DFT results

formula & symmetry & case & theory & remark & result \\
\hline
Fe3Ni & Immm & - & DFT-PBEsol & doubtful & average DOS within approximately ±0.2 eV of the Fermi level 0.987 states/eV per atom \\
hexagonal intermetallic MgYAu2 & P6_3/mmc & (10-10)-oriented surface, 12.0 Å thick & DFT-r2SCAN & doubtful & average DOS within approximately ±0.2 eV of the Fermi level 0.525 states/eV per atom \\
intermetallic SrIrNiZn & - & (11-20) film, approximately 8 Å thick & vdW-DF2 & - & average DOS within approximately ±0.2 eV of the Fermi level 0.748 states/eV per atom \\
intermetallic Au3CuIn & - & (100) film, slab thickness of about 8 Å, indexed in the ordered cell, In atoms nearest the surface replaced with Ga & DFT-HSE06 & - & average DOS within approximately ±0.2 eV of the Fermi level 0.264 states/eV per atom \\
orthorhombic intermetallic NbW3Mo8 & Cmmm & (010)-oriented surface, 14.1 Å thick & DFT-HSE06 & - & average DOS within approximately ±0.2 eV of the Fermi level 0.570 states/eV per atom \\
Sc4IrNi2 & R-3m & (0001) surface, 21.5 Å film & DFT-HSE06 & - & average DOS within approximately ±0.2 eV of the Fermi level 0.372 states/eV per atom \\
HfTiMnRh & - & (110) film, about 9 Å thick, with Re for the outermost Mn & DFT-PBEsol & - & average DOS within approximately ±0.2 eV of the Fermi level 0.766 states/eV per atom \\
tetragonal intermetallic CoPt2Pd & P4/mmm & - & DFT-r2SCAN & - & average DOS within approximately ±0.2 eV of the Fermi level 0.816 states/eV per atom; avg. Fermi velocity v_F 4.879 10⁵ m/s; spin polarization ratio near the Fermi energy -46.63 %; highest spin magnetic moment among all atomic sites 2.247 Bohr magnetons \\
tetragonal intermetallic YHfCu4 & P4/mmm & (110)-oriented surface, 9.4 Å thick & r2SCAN+SOC & - & average DOS within approximately ±0.2 eV of the Fermi level 0.596 states/eV per atom \\
Ca2Ir2In & - & (100) film, about 10 Å thick (on the ordered crystal's own axes), with Y for the outermost Ca & DFT-HSE06 & - & average DOS within approximately ±0.2 eV of the Fermi level 0.351 states/eV per atom \\
tetragonal calcium manganese iridium germanide CaMnIrGe2 & I-4m2 & (100)-oriented surface, 6.0 Å thick & DFT (LDA) & - & average DOS within approximately ±0.2 eV of the Fermi level 0.541 states/eV per atom; spin polarization ratio near the Fermi energy -4.82 %; highest spin magnetic moment among all atomic sites 3.460 Bohr magnetons \\
monoclinic intermetallic Co2PtNi2 & C2/m & - & DFT-r2SCAN & - & average DOS within approximately ±0.2 eV of the Fermi level 0.946 states/eV per atom; spin polarization ratio near the Fermi energy -71.02 %; highest spin magnetic moment among all atomic sites 1.976 Bohr magnetons \\